Calculated properties

Sr8Pd5Au in I-4, no. 82, neutral native gold interstitial (Au_i), 28 atoms per supercell, pure elements as reference by rev-vdW-DF2 (remark: doubtful: it includes the strain energy of another functional's geometry) => formation energy -0.36 eV
Tl2SnF2BrCl3 in C2, no. 5 by r²SCAN+rVV10 => formation energy per atom -1.64 eV per atom
Ni5Cu7 in P3m1, no. 156, palladium substitutional on copper (Pd_Cu) (site 1 of 7), with 4.76% palladium by DFT-r2SCAN => DOS within ~0.4 eV of E_F 0.730 states/eV per atom, near-E_F spin polarization -54.52 %, cell spin magnetic moment 8.876 Bohr magnetons, largest on-site spin moment 0.702 Bohr magnetons
BaAu3Si in I4mm, no. 107, lithium substitutional on gold (Li_Au) (9-fold site), substitution level 1/15 by DFT-r2SCAN => a 4.655 Å, cell length c 10.56 Å, average distance from the impurity site to its closest neighbour 2.771 Å, ΔV_atom/V_atom 1.142 %
Ta2AlRh5 in Fmm2, close pair by DFT-r2SCAN => DOS within ~0.4 eV of E_F 0.365 states/eV per atom, E(pair) − E(isolated defects) 0.679 eV
CaRhZn2 in Cmcm, no. 63 by DFT-PBEsol => formation energy per atom -0.38 eV per atom
Pd3AgS4 in P42/m, no. 84, neutral palladium vacancy (V_Pd) (site 2 of 2), 32 atoms per supercell, pure elements as reference by r²SCAN+rVV10 => formation energy 2.35 eV
MnRuBi4 in P2/m, no. 10 by DFT-r2SCAN => total magnetic moment per atom 0.69 μB/atom